Computed values

Task: estimate the r²SCAN on HSE06 geometries result for a germanium–chlorine defect pair (Ge$_{Al}$–Cl$_{O}$) in sapphire (Al$_2$O$_3$) (charge -1, spin 1/2, about C1 symmetry, nucleus: Cl with 3 Al at 2.12 to 2.22 Å and 1 Ge at 2.65 Å, part of the defect, 2.65 Å from the atom with the most spin).
Answer: Voronoi spin population of the atom 0.061 electrons

Task: estimate the r²SCAN on r²SCAN+rVV10 geometries result for a surface Hf atom (bonded to 6 O, and to Cl of the adsorbate; 1.6 Å below the adsorbate-free surface's top heavy atom; one of 2 alike) beside intact adsorbed SOCl2 on hydroxylated monoclinic HfO$_2$(-111) surface (2.3 terminal OH/nm², 2.3 bridging OH/nm²) (θ = 0.76 nm⁻²) (remark: partly dissociated, with a bond stretched by over 18%; at best metastable, as a reacted form is lower).
Answer: Bader charge on Hf in the ground state 2.61 e, Hf Bader charge (core-hole state, incl. hole charge) 2.74 e and initial-state ΔBE(Hf 4f7/2) range across like atoms (max − min) 0.11 eV